Relaxed structures from a DFT study of the reaction O-ZnMe* + H2O → O-Zn(OH)* + CH4 (co-reactant's ligand exchange; following O-H* + ZnMe2 → O-ZnMe* + CH4; the grafted Zn is bonded to one O and one OH of the surface) on hydroxylated bixbyite In2O3(111), with 3.4 bridging OH per nm²

They can include metastable forms and reference structures, such as a clean host or a free molecule. Learned potentials proposed many of the starting structures, and made any amorphous part.

A slab (H12In48O79Zn), relaxed in r2SCAN+rVV10 with the first 49 atoms held:
140
Lattice="14.3236 0 0 -7.1618 12.4046 0 0 0 27.5" pbc="T T F"
H 4.276 0.312 6.001
H 11.913 3.546 6
H 5.291 8.563 6
H 0.086 6.326 6.257
H -1.729 9.163 6.256
H 1.632 9.319 6.257
O 4.125 0.157 6.938
O 12.12 3.493 6.937
O 5.232 8.755 6.94
O -0.043 6.332 7.211
O 1.694 9.202 7.21
O -1.659 9.272 7.21
O 3.449 5.996 7.622
O -3.696 6.416 7.621
O 0.241 12.394 7.621
O 8.838 3.029 7.812
O 5.363 3.233 7.812
O 7.277 6.14 7.812
O 10.528 0.13 7.859
O 2.008 3.218 7.858
O 8.942 9.052 7.859
In -1.904 5.331 8.169
In 3.492 8.091 8.17
In -1.595 11.385 8.169
In 3.666 1.933 8.328
In 7.031 1.986 8.265
In 10.812 2.209 8.328
In 9.084 5.096 8.264
In 5.364 5.319 8.264
In 7 8.26 8.328
In -0.003 8.269 8.389
In 1.7 5.216 8.525
In -3.497 8.32 8.525
In 1.79 11.269 8.525
In 0.347 2.245 8.673
In -5.394 10.978 8.673
In 5.04 11.583 8.672
O 1.87 0.644 8.817
O 12.826 1.298 8.816
O 6.782 10.46 8.818
O -0.257 4.351 9.133
O 3.517 10.007 9.134
O -3.268 10.448 9.133
O 5.279 0.783 9.196
O 11.002 4.181 9.196
O 5.198 7.437 9.195
O -1.653 7.294 9.305
O 1.667 7.327 9.305
O -0.021 10.185 9.306
O 7.324 2.228 10.339
O 5.445 4.941 10.33
O 8.724 5.186 10.341
O 10.539 1.833 10.548
O 3.478 2.354 10.521
O 7.449 8.203 10.521
O 1.941 4.888 10.685
O -3.901 8.276 10.694
O 1.957 11.651 10.711
O 0.302 2.032 10.834
O -5.55 11.139 10.831
O 5.259 11.647 10.842
In 12.549 1.359 11.138
In 2.057 0.87 11.162
In 5.387 1.312 11.186
In 10.499 4.035 11.212
In 5.563 7.08 11.215
In 6.892 10.176 11.166
In 0.003 4.146 11.308
In -3.58 10.335 11.314
In 3.579 10.328 11.316
In 7.157 4.12 11.366
In 0.266 10.48 11.439
In 8.768 1.182 11.534
In 3.81 4.229 11.471
In 1.78 6.928 11.453
In 8.903 6.979 11.468
In -2.061 7.387 11.46
O -0.291 6.259 11.771
O 1.86 9.032 11.776
O -1.59 9.539 11.789
O -1.924 3.406 11.925
O 5.19 9.046 11.969
O -3.258 12.388 11.951
O 6.857 0.056 12.084
O 10.834 5.919 12.134
O 3.757 6.431 12.129
O 5.595 3.041 12.389
O 8.883 3.251 12.392
O 6.996 6.018 12.373
O 12.676 0.981 13.246
O 1.645 0.982 13.285
O 7.258 10.448 13.258
O 0.275 3.964 13.48
O 3.303 4.082 13.471
O 9.027 7.471 13.47
O -3.876 10.184 13.475
O 3.547 10.673 13.476
O 9.051 0.731 13.66
O 1.485 6.997 13.801
O -1.86 7.62 13.79
In 2.099 9.09 13.944
O 0.365 10.263 13.912
In -0.342 6.037 13.957
In -1.788 9.676 13.969
In -1.656 3.071 14.101
In -3.742 12.339 14.115
In 7.105 0.083 14.201
In 5.381 9.478 14.164
In 7.168 12.376 14.184
In 3.492 6.077 14.334
In 10.653 6.338 14.331
In 10.967 0.185 14.378
In 7.273 6.299 14.449
In 1.866 2.928 14.492
In 8.943 2.959 14.476
In 5.179 3.199 14.456
In 8.753 9.293 14.463
O -1.997 5.069 14.78
O 3.786 8.165 14.766
O -1.858 11.611 14.789
O 7.004 2.136 14.897
O 10.893 2.308 14.944
O 8.94 5.043 14.891
O 5.455 5.254 14.892
O 3.658 1.84 15.037
O 6.92 8.296 15.044
O 5.578 11.412 15.26
O 0.024 1.935 15.374
O -5.461 11.409 15.384
O 2.172 4.805 15.689
O -4.077 8.13 15.681
H -0.086 1.721 16.327
H -5.512 11.58 16.333
O 3.333 12.229 16.543
H 2.276 4.807 16.645
H -4.17 8.018 16.631
H 10.042 0.595 16.901
Zn 5.193 12.194 16.961
O 13.79 0.568 17.766
H 13.626 0.975 18.62

A slab (H12In48O79Zn), relaxed in r2SCAN+rVV10 with the first 49 atoms held:
140
Lattice="14.3236 0 0 -7.1618 12.4046 0 0 0 27.5" pbc="T T F"
H 4.276 0.312 6.001
H 11.913 3.546 6
H 5.291 8.563 6
H 0.086 6.326 6.257
H -1.729 9.163 6.256
H 1.632 9.319 6.257
O 4.125 0.157 6.938
O 12.12 3.493 6.937
O 5.232 8.755 6.94
O -0.043 6.332 7.211
O 1.694 9.202 7.21
O -1.659 9.272 7.21
O 3.449 5.996 7.622
O -3.696 6.416 7.621
O 0.241 12.394 7.621
O 8.838 3.029 7.812
O 5.363 3.233 7.812
O 7.277 6.14 7.812
O 10.528 0.13 7.859
O 2.008 3.218 7.858
O 8.942 9.052 7.859
In -1.904 5.331 8.169
In 3.492 8.091 8.17
In -1.595 11.385 8.169
In 3.666 1.933 8.328
In 7.031 1.986 8.265
In 10.812 2.209 8.328
In 9.084 5.096 8.264
In 5.364 5.319 8.264
In 7 8.26 8.328
In -0.003 8.269 8.389
In 1.7 5.216 8.525
In -3.497 8.32 8.525
In 1.79 11.269 8.525
In 0.347 2.245 8.673
In -5.394 10.978 8.673
In 5.04 11.583 8.672
O 1.87 0.644 8.817
O 12.826 1.298 8.816
O 6.782 10.46 8.818
O -0.257 4.351 9.133
O 3.517 10.007 9.134
O -3.268 10.448 9.133
O 5.279 0.783 9.196
O 11.002 4.181 9.196
O 5.198 7.437 9.195
O -1.653 7.294 9.305
O 1.667 7.327 9.305
O -0.021 10.185 9.306
O 7.324 2.228 10.34
O 5.446 4.941 10.33
O 8.724 5.186 10.341
O 10.538 1.833 10.548
O 3.478 2.354 10.521
O 7.45 8.203 10.52
O 1.941 4.888 10.685
O -3.901 8.276 10.693
O 1.957 11.651 10.711
O 0.301 2.032 10.834
O -5.55 11.139 10.831
O 5.259 11.647 10.842
In 12.549 1.36 11.138
In 2.057 0.87 11.162
In 5.387 1.312 11.186
In 10.498 4.035 11.211
In 5.563 7.08 11.215
In 6.893 10.176 11.166
In 0.003 4.146 11.308
In -3.58 10.335 11.314
In 3.579 10.328 11.315
In 7.157 4.119 11.366
In 0.266 10.48 11.438
In 8.768 1.182 11.534
In 3.81 4.23 11.471
In 1.78 6.928 11.453
In 8.904 6.979 11.467
In -2.061 7.388 11.46
O -0.291 6.259 11.771
O 1.86 9.032 11.777
O -1.59 9.539 11.789
O -1.925 3.406 11.925
O 5.191 9.046 11.969
O -3.258 12.388 11.951
O 6.857 0.056 12.084
O 10.834 5.919 12.133
O 3.757 6.431 12.129
O 5.595 3.041 12.389
O 8.884 3.251 12.393
O 6.996 6.018 12.373
O 12.675 0.981 13.246
O 1.645 0.982 13.284
O 7.258 10.448 13.257
O 0.274 3.964 13.48
O 3.303 4.083 13.471
O 9.027 7.472 13.469
O -3.876 10.184 13.474
O 3.547 10.673 13.475
O 9.051 0.731 13.66
O 1.485 6.997 13.802
O -1.861 7.62 13.79
In 2.099 9.09 13.945
O 0.365 10.263 13.913
In -0.342 6.037 13.957
In -1.788 9.676 13.969
In -1.657 3.071 14.102
In -3.742 12.339 14.115
In 7.105 0.083 14.201
In 5.381 9.478 14.164
In 7.168 12.377 14.184
In 3.492 6.077 14.334
In 10.652 6.339 14.33
In 10.966 0.184 14.378
In 7.272 6.3 14.448
In 1.866 2.928 14.492
In 8.943 2.959 14.476
In 5.179 3.199 14.456
In 8.753 9.293 14.462
O -1.998 5.069 14.78
O 3.786 8.165 14.765
O -1.858 11.611 14.788
O 7.004 2.136 14.897
O 10.893 2.305 14.946
O 8.94 5.045 14.889
O 5.455 5.254 14.892
O 3.658 1.84 15.036
O 6.92 8.297 15.043
O 5.578 11.412 15.259
O 0.023 1.935 15.374
O -5.461 11.409 15.383
O 2.17 4.803 15.69
O -4.077 8.132 15.68
H -0.089 1.721 16.326
H -5.511 11.579 16.332
O 3.332 12.209 16.541
H 2.275 4.803 16.645
H -4.173 8.019 16.63
H 10.027 0.559 16.912
Zn 5.191 12.189 16.961
O 13.783 0.573 17.766
H 13.619 0.972 18.623

A slab (H12In48O79Zn), relaxed in r2SCAN+rVV10 with the first 49 atoms held:
140
Lattice="14.3236 0 0 -7.1618 12.4046 0 0 0 27.5" pbc="T T F"
H 4.276 0.312 6.001
H 11.913 3.546 6
H 5.291 8.563 6
H 0.086 6.326 6.257
H -1.729 9.163 6.256
H 1.632 9.319 6.257
O 4.125 0.157 6.938
O 12.12 3.493 6.937
O 5.232 8.755 6.94
O -0.043 6.332 7.211
O 1.694 9.202 7.21
O -1.659 9.272 7.21
O 3.449 5.996 7.622
O -3.696 6.416 7.621
O 0.241 12.394 7.621
O 8.838 3.029 7.812
O 5.363 3.233 7.812
O 7.277 6.14 7.812
O 10.528 0.13 7.859
O 2.008 3.218 7.858
O 8.942 9.052 7.859
In -1.904 5.331 8.169
In 3.492 8.091 8.17
In -1.595 11.385 8.169
In 3.666 1.933 8.328
In 7.031 1.986 8.265
In 10.812 2.209 8.328
In 9.084 5.096 8.264
In 5.364 5.319 8.264
In 7 8.26 8.328
In -0.003 8.269 8.389
In 1.7 5.216 8.525
In -3.497 8.32 8.525
In 1.79 11.269 8.525
In 0.347 2.245 8.673
In -5.394 10.978 8.673
In 5.04 11.583 8.672
O 1.87 0.644 8.817
O 12.826 1.298 8.816
O 6.782 10.46 8.818
O -0.257 4.351 9.133
O 3.517 10.007 9.134
O -3.268 10.448 9.133
O 5.279 0.783 9.196
O 11.002 4.181 9.196
O 5.198 7.437 9.195
O -1.653 7.294 9.305
O 1.667 7.327 9.305
O -0.021 10.185 9.306
O 7.317 2.243 10.328
O 5.455 4.937 10.323
O 8.727 5.196 10.336
O 3.463 2.346 10.527
O 7.458 8.208 10.52
O 10.549 1.833 10.551
O 1.939 4.894 10.684
O -3.897 8.275 10.692
O 1.953 11.65 10.703
O 0.302 2.033 10.841
O -5.552 11.139 10.836
O 5.255 11.652 10.848
In 12.56 1.35 11.143
In 6.895 10.188 11.149
In 2.038 0.866 11.19
In 5.375 1.309 11.185
In 10.503 4.034 11.209
In 5.57 7.072 11.204
In 0.009 4.157 11.305
In -3.578 10.334 11.311
In 3.559 10.326 11.334
In 7.158 4.127 11.363
In 8.751 1.191 11.493
In 3.811 4.227 11.453
In 1.796 6.948 11.466
In 8.913 6.98 11.46
In -2.05 7.391 11.46
In 0.276 10.47 11.461
O -0.274 6.265 11.786
O 1.871 9.032 11.827
O -1.6 9.538 11.778
O -1.915 3.388 11.924
O 5.203 9.054 11.918
O -3.28 12.391 11.96
O 6.838 0.057 12.064
O 10.862 5.909 12.13
O 3.768 6.408 12.103
O 5.596 3.039 12.379
O 8.88 3.28 12.377
O 7 6.026 12.375
O 1.592 0.939 13.337
O 12.712 0.952 13.288
O 7.255 10.453 13.277
O 0.283 3.961 13.482
O 3.311 4.065 13.454
O 9.06 7.456 13.458
O -3.879 10.184 13.481
O 3.546 10.693 13.489
O 9.034 0.781 13.578
O 1.515 7.001 13.837
O -1.847 7.629 13.791
O 0.344 10.294 13.852
In -0.314 6.06 13.972
In -1.776 9.689 13.96
In -1.647 3.101 14.081
In 2.107 9.096 14.081
In 5.457 9.402 14.068
In -3.752 12.329 14.116
In 7.114 0.081 14.184
In 10.936 0.267 14.299
In 3.521 6.051 14.314
In -3.647 6.331 14.326
In 7.112 12.315 14.303
In 5.182 3.175 14.446
In 1.875 2.913 14.463
In 8.925 2.958 14.457
In 7.289 6.269 14.453
In 8.785 9.26 14.468
O 3.918 8.098 14.64
O -1.963 5.085 14.797
O -1.866 11.62 14.794
O 7 2.124 14.887
O 10.9 2.358 14.894
O 8.961 5.036 14.897
O 5.476 5.217 14.892
O 3.648 1.828 15.035
O 6.977 8.262 15.05
O -0.003 1.917 15.409
O 5.452 11.221 15.392
O -5.494 11.371 15.425
O 2.183 4.763 15.683
O -4.053 8.112 15.694
O 2.291 9.617 16.253
Zn 3.871 10.653 16.258
O 2.888 12.355 16.297
H -0.146 1.951 16.361
H -5.453 11.463 16.383
H 1.606 10.234 16.54
H 2.312 4.761 16.635
H -4.193 7.963 16.634
H 10.369 0.723 16.776
